* B1 Ta2 (P-3m1): MACE-MPA-0 (machine-learned potential) (remark: without LO-TO splitting) highest Γ-point phonon frequency 530 cm^-1
* Al1 Br2 Pb2 Pd3 (Imm2): rev-vdW-DF2 density 7.851 g/cm^3, average nearest-neighbor distance 2.703 Å, unit-cell edge length a 3.958 Å, unit-cell parameter b 4.481 Å, cell length c 21.96 Å, Br-site bond distance averaged over the first neighbor shell 2.803 Å